{"compound": "WMo₃S₆Se₂", "space_group": "Imm2", "method": "SevenNet-0+D3(BJ) (machine-learned potential)", "bulk modulus K [GPa]": 58}
{"compound": "Zr3MoC4", "space_group": "R-3m", "method": "DFT (PBEsol)", "bulk modulus K [GPa]": 265}
{"compound": "Hg₃STe₂", "space_group": "C2", "system": "ordered, space group C2, 48% unlike pairs", "method": "MACE-MPA-0 (machine-learned potential)", "bulk modulus K [GPa]": 14}
{"compound": "CuAl₂S₃I", "space_group": "Cm", "method": "PET-OMat-S (machine-learned potential)", "bulk modulus K [GPa]": 46}
{"compound": "BaMgSi", "space_group": "P6₃/mmc", "method": "MACE-MPA-0 (machine-learned potential)", "bulk modulus K [GPa]": 37}
{"compound": "In₅Te₆", "space_group": "C2/m", "method": "DFT (PBEsol)", "bulk modulus K [GPa]": 40}
{"compound": "ReMoP₂", "space_group": "P6₃/mmc", "method": "DFT (r2SCAN)", "bulk modulus K [GPa]": 246}
{"compound": "CdBe₂S₂Se", "space_group": "R3m", "method": "PET-OMAD-S (machine-learned potential)", "bulk modulus K [GPa]": 69}
{"compound": "ScHfP₂", "space_group": "R-3m", "method": "DFT (r2SCAN)", "bulk modulus K [GPa]": 126}
{"compound": "PbSb₂S₄", "space_group": "R-3m", "method": "rev-vdW-DF2", "bulk modulus K [GPa]": 39}
{"compound": "Sc₅Sb₄Te", "space_group": "Immm", "method": "MACE-MPA-0 (machine-learned potential)", "bulk modulus K [GPa]": 64}
{"compound": "Hf₂ZrNbO₈", "space_group": "C2/m", "method": "SevenNet-l3i5 (machine-learned potential)", "bulk modulus K [GPa]": 210}